DFT results

Crystal; Symmetry; System; Method; Remark; Result
Cu2Mg2Ca; C2/m; (010) surface plane, 8.1 Å film; HSE06 hybrid DFT; -; electron work function 3.4 eV
SnNb4C2S; P-6m2; (11-20) surface plane, 4.9 Å film; DFT (PBEsol); -; computed energy band gap 0.0 eV
VTi2HfN4; P4mm; Zr on the Ti site (site 1 of 2), 1 in 8; DFT (PBEsol); -; energy of substitution 0.4 eV
VRbBr3; P6_3/mmc; (10-10) surface plane, 19.0 Å film; r2SCAN meta-GGA; -; CBM depth below vacuum 1.9 eV
MnPt; P4/mmm; Mg on the Mn site, 1 in 16; r2SCAN meta-GGA; -; "average DOS within approximately ±0.4 eV of the Fermi level 0.333 states/eV per atom; spin polarization ratio near the Fermi energy -0.42 %; net spin magnetization integrated over the cell 4.608 Bohr magnetons; largest local magnetic moment (spin contribution) 4.143 Bohr magnetons"
AlPd2Zr3; P4/mmm; (110) surface plane, 8.5 Å film; HSE06 hybrid DFT; doubtful: it includes the strain energy of another functional's geometry; specific surface energy 1.6 J m-2
CoRhZr4; I422; Hf on the Zr site, 1 in 16; PET-MAD-S 1.6 (machine-learned potential); -; energy of substitution -0.1 eV
AuBe12; I4/mmm; Cu on the Au site, 1 in 4; r2SCAN meta-GGA; -; energy of substitution 0.3 eV
GaInNi4Zr2; P-3m1; (10-10) surface plane, 10.8 Å film; PET-OMat-S (machine-learned potential); -; specific surface energy 2.0 J m-2
Hf5TaFe4; P4/mmm; -; HSE06 hybrid DFT; -; computed energy band gap 0.0 eV
GaIn2ScN4; R3m; -; HSE06 hybrid DFT; -; "computed largest energy gap near the Fermi level 2.418 eV; computed highest occupied to lowest unoccupied eigenvalue gap 2.418 eV"
Cu7LaO12; Im-3; Pt on the Cu site (6-fold site), 1 in 14; r2SCAN+rVV10+SOC; -; average DOS within approximately ±0.4 eV of the Fermi level 0.421 states/eV per atom
Rh4Y2MgP3; C222; -; AM05; -; average DOS within approximately ±0.4 eV of the Fermi level 0.455 states/eV per atom
La2AsTe; P4/mmm; (110) surface, 9.4 Å film; DFT (PBEsol); doubtful; average DOS within approximately ±0.2 eV of the Fermi level 0.346 states/eV per atom
HfIr3; Pm-3m; -; r2SCAN meta-GGA; -; "Poisson's ratio (Voigt–Reuss–Hill average) 0.265; v_L (polycrystal) 5.092 km/s; transverse acoustic velocity v_T in polycrystalline form 2.879 km/s; Debye temperature from elastic constants 383.8 K"
La4Ba; I4/mmm; (101) surface plane, 11.0 Å film; r2SCAN meta-GGA; doubtful; smallest interatomic separation 3.427 Å
Hf4C3Sb; P6_3/mmc; neutral H at an interstitial site, 48-atom cell, from the pure elements; r2SCAN+D3(BJ)-ATM; -; E_form 0.8 eV
Ga4Al2NP3As2; Pm; -; HSE06 hybrid DFT; doubtful: it includes the strain energy of another functional's geometry; energy relative to the composition-weighted average of Ga6NP3As2 and Al6NP3As2 in their Pm forms 1.112 meV atom⁻¹
VAgF6; C2/m; -; r2SCAN meta-GGA; doubtful; electron band mass 3.11 m₀
ordered PtS1.5Se0.5; P2_1/m; isolated sheet, 1 layer; HSE06+D3; -; energy of cleavage 0.3 J m-2
Co8Cu; I4/mmm; -; r2SCAN meta-GGA; -; E_form 0.0 eV atom⁻¹
Zn11AuSr; P-1; neutral vacancy on the Zn sublattice (next to 10 Zn), 26-atom cell, from the pure elements; r2SCAN meta-GGA; -; E_form 0.8 eV
HgCd4Se2Te3; R3m; (010) surface plane, 4.5 Å film; PBEsol+D3(BJ); -; valence band maximum below the vacuum level 5.5 eV
Ni3Ti5; P4/mmm; Mn on the Ti site (14-fold site), 1 in 20; r2SCAN+rVV10; -; average DOS within approximately ±0.4 eV of the Fermi level 0.978 states/eV per atom